Computed values

r²SCAN+rVV10 run on AlLiSiTe4 (space group No. 82), (100) surface plane finished: specific surface energy = 0.50 J/m²
r2SCAN run on Nb2Ni5Cu (space group Pmm2), (021) surface, no spin finished: specific surface energy = 2.46 J/m²
r²SCAN+rVV10 run on Rh2ZnTe (space group Fm-3m), (110) surface finished: specific surface energy = 0.72 J/m²
r2SCAN run on TaHfBa2O6 (space group No. 194), (11-20) surface plane finished: specific surface energy = 1.25 J/m²
r2SCAN run on Ca3SbN (space group No. 194), (10-10) surface plane finished: specific surface energy = 1.02 J/m²
r2SCAN run on Sr3Ge2 (space group No. 127), (100) surface plane finished: specific surface energy = 0.63 J/m²
r²SCAN+rVV10 run on Ni3B (space group No. 62), (201) surface plane, no spin finished: specific surface energy = 2.93 J/m²
r2SCAN run on Zr3Si2AsS3 (space group No. 59), (001) surface plane finished: specific surface energy = 0.36 J/m²
r2SCAN run on InBH4 (space group No. 137), (110) surface plane (remark: perhaps lowered by a distortion) finished: specific surface energy = 0.04 J/m²
r²SCAN+rVV10 run on Ca2InThTe4 (space group I4/mmm), (100) surface finished: specific surface energy = 0.46 J/m²
r²SCAN+rVV10 run on KW3Te3 (space group Pnma), (001) surface finished: specific surface energy = 0.21 J/m²
r²SCAN+rVV10 run on DyTlS2 (space group No. 166), (0001) surface plane finished: specific surface energy = 0.33 J/m²